First-principles data

According to r2SCAN, the GaP/Si(001) interface containing F interstitials (1.69×10¹⁴ per cm²) has a segregation energy (from the interior of Si) of -0.46 eV, a segregation energy (from the interior of GaP) of -0.53 eV and a partition energy (inside GaP less inside Si) of 0.08 eV.

According to r2SCAN+rVV10, HfO$_{2}$(110) (polar orthorhombic hafnia type) covered by Ag(111) (remark: this method failed a lab check: a work of adhesion's change between two substrates) has a work of separation of 1.04 J/m², a work of adhesion (at most twice the metal's surface energy) of 1.04 J/m² and a contact angle of 99 degrees.

At the r2SCAN level, Sc/InAs(100) shows an interface energy of -2.67 J/m².

According to r2SCAN+rVV10, rock salt-type HfN(001) covered by Sr(111) has a work of separation of 1.07 J/m², a work of adhesion (at most twice the metal's surface energy) of 0.86 J/m², a contact angle of 0 degrees and a spacing of 2.89 Å.

According to r2SCAN+rVV10, hexagonal TaSi$_{2}$(10$\bar{1}$0) deposited on hexagonal MnSb(10$\bar{1}$0) has a work of separation of 2.03 J/m², a shortest distance across of 2.46 Å and a contact potential of -0.89 eV.

At the r2SCAN with HSE06 band edges level, Hf$_{3}$Si$_{2}$/InGaAs$_{2}$(110) (remark: this method failed a lab check: a barrier's change between two contacts on one III–V crystal; this method failed a lab check: a barrier's change between two nitrides or other such compounds on Si or Ge) shows an electron barrier of -0.13 eV and a hole barrier of 0.65 eV.

At the HSE06 level, C_(Ge,Si) at the Ti$_{5}$Si$_{3}$(0001)/Si$_{0.5}$Ge$_{0.5}$(111) interface (1.88×10¹⁴ per cm²) (remark: another sort of site lies lower; a lone dopant may differ; an idealized interface; the same calculation in r2SCAN failed its lab check) shows an electron barrier of 0.53 eV and a hole barrier of 0.39 eV.

At the r2SCAN+rVV10 level, trigonal CaMg$_{2}$Sb$_{2}$(0001) deposited on trigonal AgScSe$_{2}$(10$\bar{1}$2) shows a work of separation of 0.99 J/m², a shortest distance across of 2.56 Å and an interface dipole of -1.03 eV.

According to r2SCAN+rVV10 with HSE06 band edges, sinoite-type Si$_{2}$N$_{2}$O(110) covered by Cu$_{3}$Au(111) has an electron barrier of 4.11 eV.

At the r2SCAN+rVV10 level, the tetragonal CdSnAs$_{2}$(101)/chalcopyrite-type ZnSnSb$_{2}$(101) heterojunction (remark: not checked against measurements) shows a valence offset (film less substrate) of -0.58 eV and a conduction offset (film less substrate) of -0.63 eV.

At the r2SCAN with HSE06 band edges level, Zr$_{2}$Ag/3C-SiC(110) (remark: this method failed its lab check) shows an electron barrier of 0.60 eV and a hole barrier of 1.62 eV.

At the r2SCAN with HSE06 band edges level, amorphous SiO$_{2}$ with a Ni$_{3}$Zn metal gate (remark: a learned potential made the glass; doubtful) shows a hole barrier of 5.078 eV.